r2SCAN gives a neutral He interstitial in NiCu3 (C2/m) (32-atom cell) a maximum host-atom displacement Δr_max of 0.204 Å.
PBEsol+DMFT predicts that TiTa₄C₄ (#87) (remark: doubtful: differences from other cells or methods may come from unequal k-meshes, smearings or other settings) has a max. d-shell μ_inst of 1.553 Bohr magnetons and a mass enhancement factor of 1.085.
optB88-vdW gives a neutral Au vacancy in Mg₂AuAg (#123) (supercell of 32 atoms) a N(E) within ~0.4 eV of E_F of 0.272 states/eV per atom.
r2SCAN gives N replacing O (next to 3 Sc) in BaSc₂O₄ (#63) (1/24 substitution) a theoretical largest E_g near the Fermi energy of 1.298 eV and a theoretical electronic gap between occupied and empty levels of 1.298 eV.
optB88-vdW gives a neutral Pb-on-Ti antisite in Ba3Ti2PbO9 (P-3m1) (30-atom cell) a theoretical largest E_g near the Fermi energy of 1.510 eV and a theoretical electronic gap between occupied and empty levels of 1.510 eV.
HSE06 predicts that Ge₃Si₂C(112̄0) surface (#156) (7.3 Å thin film) has a theoretical VBM–CBM gap of 0.26 eV.
HSE06 predicts that Na₃Ba₃SbBi₂ (#189) has an E_f of -0.94 eV per atom.
PBEsol gives CaRhBi(110) surface (#62) (7.9 Å thin film) a N(E) within ~0.2 eV of E_F of 0.798 states/eV per atom.
BEEF-vdW predicts that Co₂CuAg₄Al (#99) (remark: doubtful: it includes the strain energy of another functional's geometry) has a formation energy referenced to the Pmm2 phases of Co₂Cu₅Al and Co₂Ag₅Al of 46.33 meV atom⁻¹.
PBEsol predicts that Ga₂Al₂Te₃Se₃ (#1) has an E_f of -0.48 eV per atom.
PET-OMat-S (machine-learned potential) gives SrAu₄CuGa₂ (#166) an E_f of -0.36 eV per atom.
r2SCAN gives NiRhAgCu3 (I4/mmm) a N(E) within ~0.4 eV of E_F of 0.809 states/eV per atom, a spin polarization around the Fermi energy of -51.64 %, a maximum local spin moment of 0.795 Bohr magnetons and a formation energy referenced to the P4/mmm phases of Rh₂AgCu₃ and Ni₂AgCu₃ of 0.925 meV atom⁻¹.
r2SCAN gives the (100) surface of YPd2Si2 (I4/mmm) (10.2 Å film) a workfunction of 4.34 eV.
PBEsol gives a (101) film of Ca3La4 (about 11 Å thick ({771} on the underlying cubic axes)) a N(E) within ~0.2 eV of E_F of 1.506 states/eV per atom.
PBEsol gives the (001) surface of V3CrMn (Cmcm) (6.1 Å film) a N(E) within ~0.2 eV of E_F of 1.200 states/eV per atom.
PET-OMAD-S+D3(BJ) (machine-learned potential) gives InGaTeS (#6) an E_f of -0.38 eV per atom.
v2-sregTM predicts that the (110) surface of Ca4AuSnN2 (Amm2) (5.7 Å film) has an IP of 2.81 eV.
HSE06 gives the (010) surface of Rb2CdZn2S4 (C2/m) (5.8 Å film) an EA of 2.80 eV.
r²SCAN+rVV10 gives InFeB2O6 (R-3) (remark: not the ground state) a maximum local spin moment of 4.130 Bohr magnetons.
PET-OMAD-S (machine-learned potential) predicts that a neutral Cu vacancy in PdCuIn₄ (#97) (24 atoms per supercell, pure elements as reference) has a defect formation enthalpy ΔH_f of 0.40 eV.
PBEsol predicts that BaMg₂AgGa (#107) has a volume per atom of 25.4 Å³ per atom.
PET-MAD-S 1.6 (machine-learned potential) gives La replacing Ba in Ba₂ScPd₄Sb₃ (#21) (1/6 substitution) a substitution energy E_sub of -0.50 eV.
PBEsol+D3(BJ) predicts that Mg₃Zn₂Sn(110) surface (#123) (11.7 Å thin film) (remark: doubtful: it includes the strain energy of another functional's geometry) has a surface energy of 1.09 J m-2.
r²SCAN+SOC predicts that a neutral native Zr interstitial in K₂ZrTaO₆ (#225) (40 atoms per supercell, pure elements as reference) (remark: doubtful: it includes the strain energy of another functional's geometry) has a defect formation enthalpy ΔH_f of -8.76 eV.